{"compound": "HfOZr", "space_group": "#31", "method": "r2SCAN", "formation energy from the elements [eV per atom]": -1.9}
{"compound": "Ag2AlInSe4", "space_group": "#82", "method": "Boltzmann equation in r²SCAN+rVV10", "coherence fraction κC/(κP + κC) at 300 K in vdW-corrected r2SCAN [%]": 23.78, "max/min LTC anisotropy at 300 K (DFT-r2SCAN + BTE)": 1.23, "300 K lattice thermal conductivity (LTC) in the lowest-κ direction from r2SCAN Boltzmann transport calculations [W/(m·K)]": 0.44, "mean phonon Γ/ω (r2SCAN+vdW, 300 K) [%]": 6.0, "direction-averaged lattice contribution to the thermal conductivity at 300 K from Boltzmann transport theory at the r2SCAN level [W/(m·K)]": 0.50}
{"compound": "NiZn3", "space_group": "I4/mmm", "method": "phonons alone in r²SCAN, at 300 K", "electron λ_mfp (300 K, r2SCAN, any SOC correction applied) [nm]": 12.9, "phonon-limited electrical resistivity at 300 K [uOhm cm]": 8.86}
{"compound": "Sc5SiTe4", "space_group": "#87", "method": "r²SCAN+rVV10", "remark": "the magnetic order is undecided", "net spin moment [μ_B/atom]": 0.1}
{"compound": "Y2Ge5", "space_group": "Pmmn", "system": "wavelength: 633, thickness: 10", "method": "r2SCAN", "CIELAB yellow-blue coordinate b*": 7, "C* (CIE L*C*h)": 7, "α_sol (flat surface) [%]": 37, "T_vis (daylight, 10 nm thick film) [%]": 29, "hyperbolic bandwidth [eV]": 0.00, "reflectance difference between polarizations at 633 nm [points]": 23}
{"compound": "VW3", "space_group": "Immm", "method": "r2SCAN", "formation energy from the elements [eV per atom]": -0.1}
{"compound": "AgTe2Tm", "space_group": "#156", "method": "r2SCAN", "remark": "4f moments left out", "net spin moment [μ_B/atom]": 0.0}
{"compound": "AlLiSi", "space_group": "#216", "method": "HSE06", "calculated Eg [eV]": 0.9}
{"compound": "Ag3HfTe4(1 1 0) surface", "space_group": "#215", "method": "r2SCAN", "specific surface energy [J/m²]": 0.4}
{"compound": "GeS4Sc5", "space_group": "#87", "method": "r2SCAN", "calculated Eg [eV]": 0.0}
{"compound": "SrBiO2Cl", "space_group": "Cmcm", "method": "strained cells' levels (r²SCAN, without spin-orbit coupling)", "CBM deformation potential E_def [eV]": 2.5}
{"compound": "Ca3Ni2P4Zn2", "space_group": "#164", "method": "r2SCAN", "formation energy from the elements [eV per atom]": -0.9}
{"compound": "Ag2Cl3", "space_group": "#167", "method": "r²SCAN+rVV10", "formation energy from the elements [eV per atom]": -0.6}
{"compound": "Y2Zr5O13", "space_group": "P1", "system": "no spin", "method": "HSE06", "V/N [Å^3/atom]": 12}
{"compound": "Ba4O12TiZr3", "space_group": "#123", "system": "carriers: holes", "method": "HSE06 with spin-orbit coupling where it matters, averaged at 300 K, over all directions", "average hole effective mass (HSE06) [m_0]": 2.86}
{"compound": "PdSc2", "space_group": "#227", "method": "r²SCAN+rVV10", "D_calc [g/cm³]": 5.47, "energy above the convex hull of competing phases [meV per atom]": -51, "E_coh [eV per atom]": 4.95, "density of states at the Fermi level [per eV per atom]": 0.72}
{"compound": "MgN4W3", "space_group": "#221", "method": "r2SCAN", "V/N [Å^3/atom]": 10}
{"compound": "osarsite (OsAsS)", "space_group": "P21/c", "method": "TASK", "calculated smallest vertical gap minus fundamental gap at the TASK level [eV]": 0.33}
{"compound": "CdNa8(1 1 2) surface", "space_group": "#139", "method": "r²SCAN+rVV10", "remark": "perhaps lowered by a distortion", "specific surface energy [J/m²]": 0.3}
{"compound": "Cr2Te3", "space_group": "P-31c", "system": "(2-1-12) surface", "method": "r2SCAN", "specific surface energy [J/m²]": 0.5}
{"compound": "O6SnSr4", "space_group": "#167", "method": "r2SCAN", "highest principal lattice thermal conductivity (LTC) at 300 K from an r2SCAN phonon BTE calculation [W/(m·K)]": 4.70}
{"compound": "Ta4MoC4", "space_group": "I4/m", "method": "G0W0 from r²SCAN", "G0W0 electron lifetime at 2 eV [fs]": 12.0, "electron inelastic mean free path λ at 2 eV in the G0W0 approximation [nm]": 4.5, "electron inelastic mean free path λ at 5 eV in the G0W0 approximation [nm]": 0.8, "G0W0 quasiparticle lifetime of holes 2 eV below the Fermi level [fs]": 8.9, "G0W0 hole inelastic mean free path at 2 eV [nm]": 3.5}
{"compound": "InPdTb", "space_group": "#189", "method": "r2SCAN", "V/N [Å^3/atom]": 22}
{"compound": "GeNiO6Te(0001) surface", "space_group": "#149", "method": "r²SCAN+U", "remark": "may be polar", "specific surface energy [J/m²]": 2.1}